compound	space group	case	functional	result
FeNi7N	Pmma	(001) surface	DFT (r2SCAN)	surface energy 0.38 J/m2
monoclinic NbTaHf2C4	P2/m	(111) surface	DFT (r2SCAN)	work function 3.37 eV